DFT results

1. SiH2I2 adsorbed on Ni-terminated δ-Ni2Si(100) (axes b < a < c) precovered with 22.9 Ni per nm², slab area 1.05 × 10⁻¹⁴ cm² per cell: RPBE//rev-vdW-DF2 (remark: the same calculation in rev-vdW-DF2 missed its lab check on clean surfaces; it may split as it lands; an adsorbate has partly split; an adsorbed state may be short-lived; it binds differently on the clean surface) adsorption energy difference from the bare surface (positive if weaker) 1.07 eV
2. beta-Ga₂O₃, zinc-for-gallium substitution adjacent to a titanium-for-gallium substitution, minimum-energy configuration at every charge state: DFT-HSE06 (remark: the supercell may bias an open shell's anisotropy; not checked against measurements) formation energy relative to the unstrained crystal at -1.5% hydrostatic volume strain, charge -1, Fermi energy at the valence band edge 109 meV, formation energy relative to the unstrained crystal at +1.5% hydrostatic volume strain, charge -1, Fermi energy at the valence band edge -109 meV, E_form(ε_biax = -2%) − E_form(ε_biax = 0), (001) plane, q = -1, E_F = E_V 191 meV, formation energy change ΔE_form at the VBM for defect charge -1 (uniaxial stress ∥ [100], -1% strain) 19 meV, formation energy change ΔE_form at the VBM for defect charge -1 (uniaxial stress ∥ [100], +1% strain) -21 meV
3. monoclinic O₂Zr (P2₁/c), iridium-for-zirconium substitution, charge -2, spin 1/2, about C1 symmetry, nucleus: Zr with 7 O at 2.05 to 2.22 Å, 3.58 Å from the atom with the most spin: DFT-HSE06 (remark: hardly checked against measurements for such a metal; this charge is never the stable one; the isotropic part is numerically unsure by about 3 MHz; the isotropic part lacks core polarization) a_iso(⁹¹Zr) -4.87 MHz
4. GaF₃ in its bulk form (R-3c), etch reaction GaF3(s) + 3 H(Me2amd)(g) → Ga(Me2amd)3(g) + 3 HF(g) (Me2amd = N,N'-dimethylacetamidinate): ωB97M-V//r²SCAN+rVV10 (remark: only r2SCAN+rVV10 has a lab check's verdict) overall reaction energy per removed atom 2.86 eV
5. rearranged form of bare C54-TiSi2(001), after adsorbing 11.5 O per nm², reaction O(g) → O(surface), 1.57 nm² cell: rev-vdW-DF2//r²SCAN+rVV10 (remark: not checked against measurements; a rebuilt layer, which a real surface needn't reach; r2SCAN+rVV10's magnetism here may be an artefact) avg. reaction energy, zero to current coverage -7.12 eV
6. F⁻-induced Hf–O bond scission in the HfO₂ model cluster Hf(OH)₃-OHf(OH)₃ in water, 3 additional explicit water molecules, 1 M etchant, pathway in which the metal first binds the incoming group: ωB97M-V/SMD//B3LYP-D4 (remark: this method missed its lab check; the metal has fewer neighbors than in many solids, so may react far more easily than its film; the metal may hold too few waters; ωB97M-V's barriers on metals are below measured ones; forms with a further bridge, which can be much lower, were left out) gas-phase electronic contribution to ΔG‡ at 25 °C 58.4 kJ mol⁻¹, continuum solvation contribution to the Gibbs energy of activation at 25 °C -5.1 kJ mol⁻¹, ZPE correction to the activation free energy at 25 °C 3.1 kJ mol⁻¹
7. amorphous In-Ga oxide (In:Ga = 1:5), Ga atom (bonded to 5 O; to 4 O without the defect; 2.46 Å from the defect) at interstitial H (charge -1; as H on metal; nearest metals In at 1.8 Å, Ga at 2.5 Å, Ga at 2.7 Å, Ga at 2.9 Å and Ga at 3.0 Å): HSE06 on r²SCAN geometries (remark: such values missed their lab check; a learned potential made the glass; usually not the lowest form at this charge) NQCC C_Q for Ga-71 -21.7 MHz
8. amorphous In-Zn-O with In:Zn = 1:1, O atom (bonded to 2 In and 1 Zn; 3.62 Å from the defect) at an O vacancy holding one H (charge -1; as H on metal; the missing O was bonded to 3 In; nearest metals In at 2.1 Å, In at 2.2 Å, In at 2.3 Å, Zn at 3.1 Å and Zn at 3.2 Å): DFT-r2SCAN (remark: not checked against measurements; a learned potential made the glass; it may ionize in a larger cell; metals trap two of the electrons, and in HSE06 such forms are almost never as stable as charge +1; without the cell's charged background, about 0.2 eV higher per unit of positive charge; with the core hole its sign may differ) initial-state oxygen 1s core-electron binding energy minus its mean value in the film without defects -0.29 eV, defect-induced initial-state shift in the O 1s binding energy of the same atom -0.36 eV
9. Al(CH3CH(CH2)CH3)(N(CH3)2) adsorbed on Al-terminated D023-ZrAl3(110): rev-vdW-DF2 total net Bader charge summed over the adsorbate atoms -0.49 e, ΔWF on adsorption, 1.47 nm² per adsorbate -0.30 eV, highest harmonic vibrational frequency of the adsorbate 2988 cm⁻¹
10. CH₃C(CH)N on a NiSi(010) surface terminated by both Ni and Si atoms (indexed with b < a < c): rev-vdW-DF2 (remark: this method missed its lab check) formation energy relative to CH₄(g), NH₃(g) and H₂(g) 2.46 eV
11. amorphous In-Zn-O with In:Zn = 2:1, O atom (neighbours Zn at 1.95 Å (which has 4 O), In at 2.09 Å (6 O), In at 2.11 Å (6 O)), quenched, defect-free, sample ID 2, 1 eV broadening applied, energy calibrant: measured ZnO peak: LAK with a full core hole on r²SCAN geometries (remark: not checked against measurements; a learned potential made the glass) O K-edge absorption cross section at the 1st of 5 peaks 0.83 Mb, O K-edge absorption cross section at the 2nd of 5 peaks 0.64 Mb, O K-edge absorption cross section at the 3rd of 5 peaks 0.67 Mb, O K-edge XAS intensity at the top of peak 4 of 5 (as a cross section) 0.57 Mb, O K-edge XAS intensity at the top of peak 5 of 5 (as a cross section) 0.43 Mb
12. O vacancy with added F near the HfO₂/Si(001) interface, in amorphous HfO₂, 2.7 Å from interface 1, where the upper (001) face of Si meets HfO₂: DFT-r2SCAN (remark: one site in one model; a nearby site is lower; a lower state of another sort isn't counted; a lower structure may be missing; not checked against measurements) dissociation energy to release a free F atom with the Fermi level at the VBM of Si (positive if bound) 5.74 eV, fluorine binding energy referenced to the free atom for a Fermi level in the middle of the silicon band gap (positive when bound) 6.12 eV, binding energy relative to an isolated F atom with the Fermi level at the Si conduction band minimum (positive = bound) 6.50 eV
13. CaSi₂ (R3̄m), calcium–silicon divacancy: RPBE + transition-state theory with r²SCAN vibrations (remark: the same calculation in r2SCAN missed its lab check on diffusion in compounds; the path runs obliquely to this direction) log10 of the basal-plane defect diffusion coefficient in cm²/s at 300 °C -7.2
14. amorphous 1:4:1 indium-gallium-zinc oxide, O atom (neighbours Ga at 1.80 Å (which has 3 O), Ga at 1.95 Å (5 O), Zn at 1.95 Å (4 O); 2.7 Å from the defect) at an O vacancy (charge +2; the missing O was bonded to 1 In, 1 Ga and 1 Zn; nearest metals Ga at 2.4 Å, Zn at 2.6 Å, In at 2.6 Å, Ga at 2.8 Å and Ga at 2.9 Å): LAK with a full core hole on r²SCAN geometries (remark: such values missed their lab check; a learned potential made the glass) O K-edge absorption onset shift relative to the same atom without the defect -1.46 eV, O K-edge absorption centroid shift relative to the same atom without the defect -0.15 eV
15. Si-terminated ZrSi₂(021) with one Zr atom 4.3 Å below the surface replaced by P, lattice constants c < a < b, P shifts off the site in the relaxed structure: rev-vdW-DF2 shortest d(P–Zr) 2.78 Å
16. ZnInGaO4 (R3m), Na on In's site, ordered model, neutral: DFT-PBEsol d(Na–O) for the 6th nearest O atom 2.41 Å, spring constant along the line from sodium to the 6th closest oxygen atom 0.5 eV/Å²